am-Ga$_{2}$O$_{3}$, Ga atom (neighbours O at 1.85, 1.90 and 1.93 Å; H at 1.76 Å; nearest metal Ga at 2.89 Å; 1.75 Å from the defect) at an O vacancy holding one H (charge 0; as H on metal; the missing O was bonded to 3 Ga; nearest metals Ga at 1.7 Å, Ga at 1.8 Å, Ga at 2.1 Å, Ga at 3.4 Å and Ga at 3.4 Å) / DFT (r2SCAN) (remark: not checked against measurements; a learned potential made the glass; this method's Ga and In couplings were 30 to 70% too small in two measured radicals; the isotropic part lacks core polarization; this form is never the stable one in HSE06) / isotropic average Tr(A)/3 of the ⁶⁹Ga hyperfine tensor: 491 MHz / principal value of A(⁶⁹Ga) with the smallest magnitude: 465 MHz / intermediate-magnitude principal value of the ⁶⁹Ga hyperfine tensor: 467 MHz / ⁶⁹Ga HFC tensor principal value of greatest magnitude: 541 MHz
amorphous Ga-Zn-O with Ga:Zn = 5:1, Ga atom (neighbours O at 1.91, 1.95, 2.03 and 2.16 Å; nearest metal Ga at 2.86 Å; 2.02 Å from the defect) with the most spin in its sphere at an O vacancy (charge +1; the missing O was bonded to 2 Ga and 2 Zn; nearest metals Ga at 2.0 Å, Ga at 2.1 Å, Zn at 2.5 Å, Zn at 2.7 Å and Ga at 3.1 Å) / HSE06 on r2SCAN geometries (remark: not checked against measurements; a learned potential made the glass; this method's Ga and In couplings were 30 to 70% too small in two measured radicals; the isotropic part lacks core polarization; this form is never the stable one in HSE06) / isotropic average Tr(A)/3 of the ⁶⁹Ga hyperfine tensor: 4117 MHz / principal value of A(⁶⁹Ga) with the smallest magnitude: 4065 MHz / intermediate-magnitude principal value of the ⁶⁹Ga hyperfine tensor: 4070 MHz / ⁶⁹Ga HFC tensor principal value of greatest magnitude: 4215 MHz
low-density amorphous structure of InGaZnO$_{4}$ at 5.53 grams per cubic centimetre, Ga atom (neighbours O at 1.83, 1.83, 1.84 and 1.85 Å; nearest metal In at 3.04 Å; 4.77 Å from the defect) at an O vacancy (charge +1; the missing O was bonded to 1 Ga and 2 Zn; nearest metals Ga at 1.6 Å, Zn at 1.9 Å, Ga at 3.0 Å, Zn at 3.2 Å and Ga at 3.7 Å) / HSE06 on r2SCAN geometries (remark: not checked against measurements; a learned potential made the glass; this method's Ga and In couplings were 30 to 70% too small in two measured radicals; the isotropic part lacks core polarization; this form is never the stable one in HSE06) / isotropic average Tr(A)/3 of the ⁶⁹Ga hyperfine tensor: 22.7 MHz / principal value of A(⁶⁹Ga) with the smallest magnitude: 21.0 MHz / intermediate-magnitude principal value of the ⁶⁹Ga hyperfine tensor: 21.2 MHz / ⁶⁹Ga HFC tensor principal value of greatest magnitude: 25.9 MHz
amorphous Ga-Zn-O with Ga:Zn = 1:1, Ga atom (neighbours O at 1.83, 1.83, 1.85 and 1.87 Å; nearest metal Ga at 2.77 Å; 4.59 Å from the defect) at an O vacancy (charge +1; the missing O was bonded to 2 Ga and 1 Zn; nearest metals Ga at 1.8 Å, Zn at 2.0 Å, Ga at 2.7 Å, Ga at 3.5 Å and Ga at 3.6 Å) / HSE06 on r2SCAN geometries (remark: not checked against measurements; a learned potential made the glass; this method's Ga and In couplings were 30 to 70% too small in two measured radicals; the isotropic part lacks core polarization; this form is never the stable one in HSE06) / isotropic average Tr(A)/3 of the ⁶⁹Ga hyperfine tensor: 18.0 MHz / principal value of A(⁶⁹Ga) with the smallest magnitude: 16.8 MHz / intermediate-magnitude principal value of the ⁶⁹Ga hyperfine tensor: 17.2 MHz / ⁶⁹Ga HFC tensor principal value of greatest magnitude: 20.1 MHz
amorphous Ga-Zn oxide (Ga:Zn = 2:1), Ga atom (neighbours O at 1.85, 1.89, 1.92 and 2.24 Å; H at 1.65 Å; nearest metal Ga at 2.88 Å; 1.65 Å from the defect) at an O vacancy holding one H (charge 0; as H on metal; the missing O was bonded to 3 Ga; nearest metals Ga at 1.7 Å, Ga at 1.7 Å, Ga at 2.0 Å, Ga at 3.3 Å and Zn at 3.4 Å) / DFT (r2SCAN) (remark: not checked against measurements; a learned potential made the glass; this method's Ga and In couplings were 30 to 70% too small in two measured radicals; the isotropic part lacks core polarization; this form is never the stable one in HSE06) / isotropic average Tr(A)/3 of the ⁶⁹Ga hyperfine tensor: 449 MHz / principal value of A(⁶⁹Ga) with the smallest magnitude: 429 MHz / intermediate-magnitude principal value of the ⁶⁹Ga hyperfine tensor: 432 MHz / ⁶⁹Ga HFC tensor principal value of greatest magnitude: 486 MHz
non-crystalline In–Ga–Zn oxide with [In]:[Ga]:[Zn] = 1:3:2, Ga atom (neighbours O at 1.82, 1.84, 1.87 and 1.89 Å; nearest metal Zn at 2.96 Å; 6.97 Å from the defect) at an O vacancy (charge +1; the missing O was bonded to 2 Ga and 1 Zn; nearest metals Zn at 2.0 Å, Ga at 2.3 Å, Ga at 2.4 Å, Ga at 3.0 Å and In at 3.4 Å) / DFT (r2SCAN) (remark: not checked against measurements; a learned potential made the glass; this method's Ga and In couplings were 30 to 70% too small in two measured radicals; the isotropic part lacks core polarization; this form is never the stable one in HSE06) / isotropic average Tr(A)/3 of the ⁶⁹Ga hyperfine tensor: 43.7 MHz / principal value of A(⁶⁹Ga) with the smallest magnitude: 41.5 MHz / intermediate-magnitude principal value of the ⁶⁹Ga hyperfine tensor: 42.2 MHz / ⁶⁹Ga HFC tensor principal value of greatest magnitude: 47.5 MHz
non-crystalline In–Ga–Zn oxide with [In]:[Ga]:[Zn] = 1:3:6, Ga atom (neighbours O at 1.85, 1.86 and 1.86 Å; nearest metal Zn at 2.72 Å; 1.78 Å from the defect) with the most spin in its sphere at an O vacancy (charge +1; the missing O was bonded to 1 Ga and 2 Zn; nearest metals Zn at 1.6 Å, Ga at 1.8 Å, Zn at 2.4 Å, Zn at 2.6 Å and Ga at 2.8 Å) / HSE06 on r2SCAN geometries (remark: not checked against measurements; a learned potential made the glass; this method's Ga and In couplings were 30 to 70% too small in two measured radicals; the isotropic part lacks core polarization; this form is never the stable one in HSE06) / isotropic average Tr(A)/3 of the ⁶⁹Ga hyperfine tensor: 1759 MHz / principal value of A(⁶⁹Ga) with the smallest magnitude: 1683 MHz / intermediate-magnitude principal value of the ⁶⁹Ga hyperfine tensor: 1684 MHz / ⁶⁹Ga HFC tensor principal value of greatest magnitude: 1909 MHz
amorphous In-Ga oxide (In:Ga = 1:5), Ga atom (neighbours O at 1.90, 1.92 and 1.92 Å; nearest metal Ga at 3.11 Å; 1.74 Å from the defect) with the most spin in its sphere at an O vacancy (charge +1; the missing O was bonded to 3 Ga; nearest metals Ga at 1.7 Å, Ga at 2.7 Å, Ga at 2.7 Å, Ga at 3.2 Å and Ga at 3.3 Å) / LAK on r2SCAN geometries (remark: not checked against measurements; a learned potential made the glass; the isotropic part lacks core polarization; this form is never the stable one in HSE06) / isotropic average Tr(A)/3 of the ⁶⁹Ga hyperfine tensor: 4158 MHz / principal value of A(⁶⁹Ga) with the smallest magnitude: 4083 MHz / intermediate-magnitude principal value of the ⁶⁹Ga hyperfine tensor: 4084 MHz / ⁶⁹Ga HFC tensor principal value of greatest magnitude: 4308 MHz